Calculated properties

With HSE06, we obtain for the Ir_Pd defect in trigonal In3Pd2 (space group P-3m1) (1 in every 12 substituted) (remark: doubtful: it includes the strain energy of another functional's geometry) a substitution energy of 0.79 eV.
Calculations on Mo-site vanadium in tetragonal MoBi2O6 (space group P42/mnm) (1 in every 4 substituted) with r2SCAN+rVV10 yield a substitution energy of 0.35 eV.
Calculations on Ti-site vanadium (site 1 of 2) in monoclinic Ti3C2O (space group C2/m) (1 in every 18 substituted) with HSE06 yield a substitution energy of 1.20 eV.
Calculations on the Pd_Ge defect in A15 Mo3Ge (space group Pm-3n) (1 in every 8 substituted) with r2SCAN yield a substitution energy of 0.74 eV.
With HSE06, we obtain for the Hf_Zr defect (site 3 of 3) in monoclinic AlRu6Zr5 (space group C2/m) (1 in every 10 substituted) a substitution energy of -0.27 eV.
Calculations on the Br_Se defect in hexagonal Zn4S3Se (space group P63mc) (1 in every 6 substituted) with PET-OMat-S (machine-learned potential) yield a substitution energy of 0.63 eV.
Calculations on the Te_P defect in orthorhombic ZnSiPAs (space group I212121) (1 in every 8 substituted) with r2SCAN yield a substitution energy of 1.80 eV.
With PBEsol, we obtain for the Zn_Al defect (next to 4 Sb) in monoclinic Al3In4As2Sb5 (space group Cm) (1 in every 9 substituted) a substitution energy of 0.49 eV.